Computed values

Compound & Symmetry & System & Method & Remark & Result & measured \\
\hline
Hf1 Ni1 Pt2 & P4/mmm & - & GAM & - & lowest optical phonon frequency at Γ (imaginary shown as negative) 121.9 cm-1 & - \\
F1 In1 O3 Sr2 & P4/nmm & on the lattice of Ba2InO3F & DFT-PBEsol & - & lowest optical phonon frequency at Γ (imaginary shown as negative) -74.04 cm-1 & - \\
C1 Ga1 V2 & P6$_{3}$/mmc & - & DFT-PBEsol & - & phonon-limited basal-plane resistivity at 300 K 14.95 micro-ohm cm; c-axis ρ$_{e}$-ph at 300 K 32.36 micro-ohm cm; λ$_{e}$-ph 0.270; average distance an electron travels between collisions at 300 K 6.784 nm & - \\
Cu2 Ni1 & I4/mmm & - & DFT-PBEsol & - & basal-plane ρλ 6.108 10⁻¹⁶ Ω m²; ρ$_{0λ}$ along c 8.443 10⁻¹⁶ Ω m² & - \\
Hf3VCN2 & I4mm & - & MACE-MPA-0 (machine-learned potential) & - & G$_{VRH}$ 124.0 GPa; VRH-averaged elastic modulus E 312.7 GPa; c$_{11}$ 399.8 GPa; c$_{12}$ 124.1 GPa; c$_{13}$ 130.1 GPa; c$_{33}$ 397.2 GPa & - \\
Ba1 Mn2 Pb2 & Fmmm & - & DFT-PBEsol & - & DOS within ~0.4 eV of E$_{F}$ 0.707 states/eV per atom; spin polarisation near the Fermi level -28.79 %; maximum phonon frequency at Γ (simulation cell) 181.7 cm-1; largest single-site spin moment (m$_{max}$) 3.867 Bohr magnetons & - \\
MnRu2Sb & Fm-3m & - & SevenNet-0 (machine-learned potential) & - & mean atomic volume 15 Å³ per atom & - \\
Ag2 Ru1 Sc3 & P4/mmm & - & DFT-PBEsol & - & bulk modulus B 107 GPa & - \\
antiperovskite Co$_{4}$N & - & +1% uniaxial strain along [111] & PET-OMat-S (machine-learned potential) & without LO-TO splitting & ω$_{max}$(Γ) 625 cm-1 & - \\
B2 Ba1 S6 Si1 & P1 & - & hybrid DFT (HSE06) & - & theoretical VBM–CBM gap 3.8 eV & - \\
In4P2AsSb & P-4m2 & - & DFT-PBEsol & without LO-TO splitting & ω$_{max}$(Γ) 302 cm-1 & - \\
Mg3Y3RhSi2 & P-62m & - & optB86b-vdW & - & mean atomic volume 21 Å³ per atom & - \\
Li1 Pt1 Ti1 Tl1 & F$\bar{4}$3m & - & MS-B86bl & - & m$_{h}$* (harmonic average over directions) 0.859 m_e & - \\
CsTaOI3Br & P1 & - & r²SCAN+D3(BJ) & - & formation energy per atom -1.7 eV atom⁻¹ & - \\
VNi6Cd & P4/mmm & - & DFT (r2SCAN) & - & mean atomic volume 12 Å³ per atom & - \\
In1 S3 Sc1 & R3c & - & DFT (LDA) & - & mean atomic volume 21 Å³ per atom & - \\
Hf2 Ru1 Ta1 & P4/mmm & - & OFR2 & - & DOS within ~0.2 eV of E$_{F}$ 0.874 states/eV per atom; average v$_{F}$ 4.381 10⁵ m/s & - \\
ZrCu2Ni2Ga & Imm2 & - & DFT-PBEsol & - & lowest optical phonon frequency at Γ (imaginary shown as negative) 68.90 cm-1 & - \\
Cr1 Fe2 N1 Sc1 & P4/mmm & - & DFT (LDA) & - & theoretical VBM–CBM gap 0.0 eV & - \\
Mg3BN3 & P63/mmc & - & DFT (r2SCAN) & without LO-TO splitting & ω$_{max}$(Γ) 1849 cm-1 & - \\
Al5 As1 P2 Sb2 & R3m & -1% biaxial strain in the (0001) plane & DFT-PBEsol & - & mean atomic volume 24 Å³ per atom & - \\
rhombohedral Sb & - & -1% biaxial strain in the (11-20) plane & DFT (r2SCAN) & - & theoretical VBM–CBM gap 0.0 eV & unstrained Sb (amorphous): band gap 0.1 eV \\
Ba2BiTaO6 & R-3 & +2% biaxial strain in the (10-10) plane, other dimensions held & PET-OMat-S (machine-learned potential) & - & E$_{strained}$ − E$_{unstrained}$ 9.383 meV atom⁻¹; direction-averaged in-plane stress σ$_{ip}$ (positive for tension) 4.777 GPa & - \\
NbSe & P-6m2 & - & MS-PBEl & - & mean atomic volume 18 Å³ per atom & - \\